Simulation summary

| crystal | system | theory | remark | isotropic ²⁷Al HFCC [MHz] | b(²⁷Al) = (A_∥ − A_iso)/2 [MHz] |
|---|---|---|---|---|---|
| AlN | substitutional hafnium on the aluminum site complexed with substitutional sulfur on the nitrogen site, charge 0, spin 1, about C3v symmetry, nucleus: Al with 4 N at 1.84 to 1.91 Å, 3.2 Å from the atom with the most spin, mean of 6 alike | PBEsol on HSE06 geometries | the isotropic part lacks core polarization | 3.81 | -0.65 |